DFT results

NaSr3Mn4O12 in P-3m1, neutral O vacancy by r2SCAN meta-GGA → change in total cell magnetization due to one vacancy 1 μB
zinc tin selenide (ZnSn2Se5) in P-1, (0 0 1) facet by r²SCAN+rVV10 → E_surf 0.15 J/m²